Calculated properties

According to PBEsol, Ta3NbCo8Ga4 in Pm-3m (spins ferromagnetic) has a density of states within about 0.4 eV of the Fermi level of 0.553 states/eV per atom, a spin polarisation near the Fermi level of -3.71 % and a largest spin moment on one atom of 0.962 μB.
According to HSE06, Re3VS4Te4 in R3m (same cell size and shape as Re3SnS4Te4) has a density of states within about 0.4 eV of the Fermi level of 0.206 states/eV per atom.
At the PBEsol level, CuAuLi8 in I41/a (biaxial ε∥ = +0.5%, (001) plane) shows a density of states within about 0.4 eV of the Fermi level of 0.371 states/eV per atom, an energy relative to the unstrained cell of 0.098 meV/atom and a mean in-plane stress, positive in tension of 0.164 GPa.
According to LDA, Ba2YAuO6 in P4/mmm (ordered, space group P4/mmm, 33% unlike pairs) has a density of states within about 0.4 eV of the Fermi level of 0.824 states/eV per atom.
At the rVV10 level, WReS2Te2 in Cm (P = 6 GPa) shows a density of states within about 0.4 eV of the Fermi level of 0.239 states/eV per atom.
According to r2SCAN, Y2SbTe in P4/mmm has a density of states within about 0.4 eV of the Fermi level of 0.377 states/eV per atom and an energy relative to the R-3m order of 6.386 meV/atom.
At the HSE06 level, Li5MnPt6 in Immm (ferromagnetic order) shows a density of states within about 0.4 eV of the Fermi level of 0.250 states/eV per atom, a spin polarisation near the Fermi level of 5.40 % and a largest spin moment on one atom of 4.201 μB.
According to AM05, Sc2CrAu9 in P4/mmm has a density of states within about 0.4 eV of the Fermi level of 0.623 states/eV per atom, a spin polarisation near the Fermi level of 3.50 % and a largest spin moment on one atom of 3.892 μB.
At the MS2 level, TiAlB4 in P6/mmm (ε_biax = +3% in the (11-20) plane, all other strains zero) shows a density of states within about 0.4 eV of the Fermi level of 0.217 states/eV per atom.
At the SCAN level, Rh2AgGe in P4/mmm (ordered, space group P4/mmm, 67% unlike pairs) shows a density of states within about 0.4 eV of the Fermi level of 0.680 states/eV per atom.
According to r2SCAN, ZrTaC2 in P-3m1 has a density of states within about 0.4 eV of the Fermi level of 0.237 states/eV per atom, a shear modulus (Hill average) of 206.3 GPa, a Young's modulus (Hill average) of 497.2 GPa, an elastic constant C11 of 544.3 GPa, an elastic constant C12 of 140.6 GPa and an elastic constant C13 of 156.0 GPa.
According to rVV10, Mg3CdHf4Pd6 in Pm (remark: doubtful: the average over energy may be far from the value at the Fermi level itself, and can even change the other way) has a density of states within about 0.4 eV of the Fermi level of 0.710 states/eV per atom.